First-principles data

- La2NiMnO6 in P21/c: r²SCAN+U Mn 3d PDOS per atom integrated over occupied states 4.8, centre of gravity of the occupied Mn 3d states with respect to the top of the valence band -4.07 eV, O 2p PDOS per atom integrated over occupied states 4.9, centre of gravity of the occupied O 2p states with respect to the top of the valence band -2.68 eV
- monoclinic Cs2SrCrI6 in C2/m, #12: HSE06 calculated lowest direct bandgap 2.57 eV, calculated band gap with SOC 2.44 eV
- tetragonal NiPtAl2 in P4/mmm, #123: r2SCAN ρλ along the worst axis 8.78 ×10⁻¹⁶ Ω m²
- rhombohedral Ca4Ag2Au in R-3m, #166: r2SCAN CIELAB lightness L* 84, CIELAB a* (+ red, − green) 3, CIELAB b* (+ yellow, − blue) 20, chroma in the CIE L*a*b* colour space 20